First-principles data

r2SCAN meta-GGA predicts that Y3MgAl8 [P3m1] has a hyperbolic window width of 0.00 eV and an interband ε2 averaged over 800–2500 nm of 49.